Calculated properties

When tetragonal Au1 Mg8 [I4/mmm, no. 139] is calculated with r2SCAN, the orbital-resolved DOS at EF for Au 5d (eV⁻¹ per Au atom) is 0.052.
When orthorhombic In2 Ru1 Y3 [Cmmm, no. 65] is calculated with r2SCAN, the Vzz(Ru) is -1.05 ×10²¹ V/m², the EFG asymmetry parameter η at the Ru site is 0.53, the modulus of the ruthenium nuclear quadrupole coupling e²Qq/h is 11.7 MHz and the frequency of the uppermost Ru NQR line is 3.35 MHz.